{"formula": "orthorhombic GdCoO3", "sg": "Pnma", "xc": "r2SCAN+U", "conduction-band density-of-states effective mass [m0]": 0.98, "effective conduction band density of states (300 K) [cm^-3]": 2.4e+19, "energy of the next same-spin conduction band above the lowest conduction band [eV]": 0.00, "exchange splitting between the conduction band minima of the two spin channels [eV]": 0.11, "hole effective mass m_h* [m0]": 3.2, "DOS effective mass m*_DOS (holes) [m0]": 2.5}
{"formula": "tetragonal AgHg2GaTe4", "sg": "I-42m", "xc": "r2SCAN+rVV10", "conduction-band density-of-states effective mass [m0]": 0.025, "effective conduction band density of states (300 K) [cm^-3]": 9.7e+16, "CB1–CB2 separation [eV]": 1.90, "hole effective mass m_h* [m0]": 0.55, "DOS effective mass m*_DOS (holes) [m0]": 1.1, "300 K effective density of valence-band states N_V [cm^-3]": 3e+19}
{"formula": "trigonal AcGeIrO6", "sg": "P-31c", "xc": "r²SCAN", "conduction-band density-of-states effective mass [m0]": 29, "effective conduction band density of states (300 K) [cm^-3]": 3.8e+21, "energy of the next same-spin conduction band above the lowest conduction band [eV]": 0.00, "hole effective mass m_h* [m0]": 2.8, "DOS effective mass m*_DOS (holes) [m0]": 5.0, "300 K effective density of valence-band states N_V [cm^-3]": 2.8e+20}
{"formula": "tetragonal Ga2TeSe2", "sg": "I4_1md", "xc": "r2SCAN+rVV10", "conduction-band density-of-states effective mass [m0]": 0.98, "effective conduction band density of states (300 K) [cm^-3]": 2.4e+19, "CB1–CB2 separation [eV]": 0.87, "hole effective mass m_h* [m0]": 1.4, "DOS effective mass m*_DOS (holes) [m0]": 2.0, "300 K effective density of valence-band states N_V [cm^-3]": 7.3e+19}
{"formula": "monoclinic LiTl3Pa2Se6", "sg": "C2/m", "xc": "r2SCAN+rVV10", "conduction-band density-of-states effective mass [m0]": 2.2, "effective conduction band density of states (300 K) [cm^-3]": 8.2e+19, "energy of the next same-spin conduction band above the lowest conduction band [eV]": 0.09, "DOS effective mass m*_DOS (holes) [m0]": 17, "300 K effective density of valence-band states N_V [cm^-3]": 1.8e+21, "energy separation to the next valence band of the same spin [eV]": 0.05}
{"formula": "CaHfBr6", "sg": "P-31m", "xc": "r2SCAN+rVV10", "conduction-band density-of-states effective mass [m0]": 5.0, "effective conduction band density of states (300 K) [cm^-3]": 2.8e+20, "CB1–CB2 separation [eV]": 0.52, "hole effective mass m_h* [m0]": 2.5, "DOS effective mass m*_DOS (holes) [m0]": 3.9, "300 K effective density of valence-band states N_V [cm^-3]": 1.9e+20}
{"formula": "monoclinic Cs2ReClF6", "sg": "C2/m", "xc": "r²SCAN", "conduction-band density-of-states effective mass [m0]": 5.2, "effective conduction band density of states (300 K) [cm^-3]": 3e+20, "energy of the next same-spin conduction band above the lowest conduction band [eV]": 4.41, "exchange splitting between the conduction band minima of the two spin channels [eV]": 0.83, "hole effective mass m_h* [m0]": 32, "DOS effective mass m*_DOS (holes) [m0]": 14}
{"formula": "tetragonal Cu2GaBSe4", "sg": "I-4", "xc": "r²SCAN", "conduction-band density-of-states effective mass [m0]": 0.14, "effective conduction band density of states (300 K) [cm^-3]": 1.3e+18, "CB1–CB2 separation [eV]": 0.66, "hole effective mass m_h* [m0]": 0.80, "DOS effective mass m*_DOS (holes) [m0]": 1.2, "300 K effective density of valence-band states N_V [cm^-3]": 3.4e+19}